Simulation summary

According to r2SCAN, LiBiMgF6 (space group P-31c) has a Vzz(F) of 5.59 ×10²¹ V/m² and an asymmetry parameter η of the F EFG tensor of 0.52.